With r2SCAN meta-GGA, we obtain for an In atom (bonded to 4 O and 1 H; to 5 O without the defect; 2.00 Å from the defect) at an O vacancy holding one H (charge +1; as H on metal; the missing O was bonded to 2 In and 1 Zn; nearest metals In at 2.0 Å, In at 2.2 Å, Zn at 2.6 Å, Ga at 3.4 Å and Ga at 3.6 Å) in a-InGaZnO<sub>4</sub> (remark: such values missed their lab check, which had only other elements; a learned potential made the glass; includes a lasting rearrangement of the glass) a quadrupole coupling constant C_Q of ¹¹⁵In of -156 MHz and a quadrupolar asymmetry parameter η<sub>Q</sub> of 0.78.